Within r²SCAN, monoclinic Ca9Ag2Zn7 intermetallic (P2/m) is found to have an E_f of -0.20 eV atom⁻¹.